According to r2SCAN with HSE06's shift, a-As0.4Se0.29Sb0.18S0.13 (remark: a learned potential made the glass) has a refractive index at a wavelength of 1550 nm of 3.344.
At the r2SCAN with HSE06's shift level, a-Se0.59Sb0.22Ge0.12Si0.07 (remark: a learned potential made the glass) shows a refractive index at a wavelength of 1550 nm of 2.887.
At the r2SCAN with HSE06's shift level, a-Te0.5Ge0.33Se0.17 (remark: a learned potential made the glass) shows a refractive index at a wavelength of 1550 nm of 3.886.
At the r2SCAN with HSE06's shift level, a-Te0.53Si0.35In0.12 (remark: a learned potential made the glass) shows a refractive index at a wavelength of 1550 nm of 3.172.
At the r2SCAN with HSE06's shift level, a-Te0.5Se0.35Ge0.15 (remark: a learned potential made the glass) shows a refractive index at a wavelength of 1550 nm of 3.505.
At the r2SCAN with HSE06's shift level, a-Se0.3Ge0.29Sb0.24As0.17 (remark: a learned potential made the glass) shows a refractive index at a wavelength of 1550 nm of 4.272.
According to r2SCAN with HSE06's shift, a-Se0.46As0.37Te0.17 (remark: a learned potential made the glass) has a refractive index at a wavelength of 1550 nm of 3.087.
At the r2SCAN with HSE06's shift level, a-Se0.68As0.27S0.05 (remark: a learned potential made the glass) shows a refractive index at a wavelength of 1550 nm of 2.747.
At the r2SCAN with HSE06's shift level, amorphous As33Sb12Te55 (remark: a learned potential made the glass) shows a refractive index at a wavelength of 1550 nm of 4.612.
At the r2SCAN with HSE06's shift level, a-Se-Ag-Ga (10 at.% Ag and 10 at.% Ga, balance Se) (remark: a learned potential made the glass) shows a refractive index at a wavelength of 1550 nm of 3.049.
According to r2SCAN with HSE06's shift, a-Te0.55Se0.34Sb0.11 (remark: a learned potential made the glass) has a refractive index at a wavelength of 1550 nm of 4.424.
At the r2SCAN with HSE06's shift level, amorphous Sb38In5Se57 (remark: a learned potential made the glass) shows a refractive index at a wavelength of 1550 nm of 3.464.